Simulation summary

Mg3H2Cl4 (I4/mmm, tetragonal) was studied in PBEsol, where its elastic Debye temperature equals 339.3 K. A sheet of In4TeSe2S (Cm, monoclinic) (1L) was studied in r2SCAN+D3(BJ), where its calculated smallest direct gap equals 1.756 eV. Within SevenNet-l3i5 (machine-learned potential), a neutral P vacancy (site 3 of 6) in GaAl5P6 (P1) (48-atom cell, from the pure elements) is found to have a defect formation energy of 4.0 eV. Within PBEsol, the (110) surface of TaRuNiAl (P4mm) (10.7 Å film) is found to have a density of states within about 0.2 eV of the Fermi level of 0.871 states/eV per atom. A neutral Y-on-Al antisite in Y2AlSi2 (C2/m) (under +1.5% of biaxial strain in the (001) plane, 35-atom cell, from the pure elements) was studied in MACE-MPA-0 (machine-learned potential), where its defect formation energy equals 1.1 eV. Within GFN1-xTB (tight binding), Ga6PAs5 (P3m1, trigonal) is found to have a shear modulus (Hill average) of 29.96 GPa, a Young's modulus (Hill average) of 76.81 GPa, an elastic constant C11 of 102.9 GPa, an elastic constant C12 of 42.40 GPa, an elastic constant C13 of 28.68 GPa and an elastic constant C33 of 123.5 GPa. The (10-10) face of Sc2InN3 (scandium indium nitride) (P-3m1, trigonal) (8.4 Å thick layer) was studied in PBEsol, where its ionization energy equals 3.7 eV. Within rev-vdW-DF2, a neutral Se-on-Pt antisite (Se_Pt) in PtSeTe (P3m1, trigonal) (supercell of 27 atoms) is found to have a density of states within about 0.4 eV of the Fermi level of 0.381 states/eV per atom. Within r2SCAN, HgCd3STe2Se (Cm, monoclinic) is found to have a mean electron mass of 0.06 m_e. Within PBEsol, CrTi3CN3 (Cm, monoclinic) is found to have a shortest distance between two atoms of 2.018 Å. Within r2SCAN+rVV10, a substitutional Sn impurity at the Al site (Sn_Al) in Mo2CuNiAl8 intermetallic (P4/mmm, tetragonal) (1 out of 16) is found to have a density of states within about 0.4 eV of the Fermi level of 0.180 states/eV per atom. Within PBE, the (010) face of TiIrSi2 (titanium iridium silicide) (P2_1/m, monoclinic) (6.0 Å thick layer) is found to have a work function of 4.6 eV. A substitutional I impurity at the Se site (I_Se) in SnSSe (P2/m, monoclinic) (1 out of 8) was studied in r2SCAN+rVV10 (remark: doubtful: it includes the strain energy of another functional's geometry), where its substitution energy equals 0.2 eV. Within SevenNet-l3i5 (machine-learned potential), In2PSb (R3m, rhombohedral) is found to have an elastic constant C44 of 17.10 GPa. The (100) face of HfZrN2 (hafnium zirconium nitride) (Pmmn, orthorhombic) (6.3 Å thick layer) was studied in PBE (remark: doubtful: it includes the strain energy of another functional's geometry), where its surface energy equals 2.5 J/m2. Within EAM (force field), L12 Pt3Ag(111) surface (Pm-3m, cubic) (9.1 Å thick layer) is found to have a surface energy of 1.9 J/m2.